{"formula": "F dopant at the O site of amorphous In-Ga-O with cation ratio In:Ga = 1:5", "case": "Q = +1, fluoride ion, CN = 2, r(Ga–F) = 1.97/2.08 Å", "xc": "r²SCAN", "remark": "a learned potential made the glass", "highest harmonic wavenumber of the defect with the host atoms frozen [cm-1]": 410, "Bader charge of that F [e]": -0.81}
{"formula": "fluorine-on-oxygen substitutional defect in amorphous indium-gallium-zinc oxide (In:Ga:Zn molar ratio of 2:2:1)", "case": "q = +1, F bonded as fluoride to Zn at 2.05 Å, Zn at 2.12 Å and In at 2.34 Å", "xc": "r²SCAN", "remark": "a learned potential made the glass", "highest harmonic wavenumber of the defect with the host atoms frozen [cm-1]": 321, "Bader charge of that F [e]": -0.81}
{"formula": "Cl dopant at the O site of amorphous In-Zn-O with cation ratio In:Zn = 1:5", "case": "charge +1, as a chloride ion, with Cl bonded to Zn at 2.30 Å, Zn at 2.42 Å, Zn at 2.42 Å, Zn at 2.79 Å, Zn at 2.79 Å", "xc": "r²SCAN", "remark": "a learned potential made the glass", "highest harmonic wavenumber of the defect with the host atoms frozen [cm-1]": 284, "Bader charge of that Cl [e]": -0.66}
{"formula": "oxygen interstitial (O_i) in a-In-Ga-Zn-O with In:Ga:Zn = 3:2:1", "case": "charge -2, as an oxide ion, with O bonded to Ga at 1.84 Å, Zn at 2.00 Å, Zn at 2.19 Å, In at 2.20 Å", "xc": "r²SCAN", "remark": "a learned potential made the glass; a lower form exists", "highest harmonic wavenumber of the defect with the host atoms frozen [cm-1]": 617, "Bader charge of that O [e]": -1.31}
{"formula": "interstitial oxygen in amorphous gallium zinc oxide (Ga:Zn = 1:2)", "case": "charge -2, as an oxide ion, with O bonded to Ga at 1.81 Å, Zn at 1.92 Å, Zn at 1.94 Å", "xc": "r²SCAN", "remark": "a learned potential made the glass", "highest harmonic wavenumber of the defect with the host atoms frozen [cm-1]": 714, "Bader charge of that O [e]": -1.31}
{"formula": "fluorine interstitial (F_i) in a-In-Ga-Zn-O with In:Ga:Zn = 3:1:1", "case": "fluoride-type F with three In nearest neighbors (2.24, 2.34, 2.47 Å), defect in the -1 state", "xc": "r²SCAN", "remark": "a learned potential made the glass", "highest harmonic wavenumber of the defect with the host atoms frozen [cm-1]": 314, "Bader charge of that F [e]": -0.81}
{"formula": "Cl on O's site in amorphous In-Ga oxide (In:Ga = 2:1)", "case": "charge +1, as a chloride ion, with Cl bonded to In at 2.47 Å, In at 2.61 Å, In at 2.61 Å", "xc": "r²SCAN", "remark": "a learned potential made the glass", "highest harmonic wavenumber of the defect with the host atoms frozen [cm-1]": 281, "Bader charge of that Cl [e]": -0.63}
{"formula": "fluorine incorporated in place of oxygen in an amorphous InGaZnO4 network quenched at 270 kelvin per picosecond", "case": "q = +1, Zn–F–In bridging fluoride, 2.00 Å to Zn and 2.03 Å to In", "xc": "r²SCAN", "remark": "a learned potential made the glass", "highest harmonic wavenumber of the defect with the host atoms frozen [cm-1]": 507, "Bader charge of that F [e]": -0.78}